Simulation summary

Compound & Symmetry & Case & Theory & Remark & Substitutional energy [eV] \\
\hline
Hg2Mo2O7 & P-1 & V substituting for Mo (site 1 of 2), 1 in 8 & r²SCAN+rVV10+SOC & doubtful: it includes the strain energy of another functional's geometry & 0.7 \\
keatite (silica) & - & B at the Si position (site 1 of 2), 1 in every 12 substituted & PBEsol & - & 4.1 \\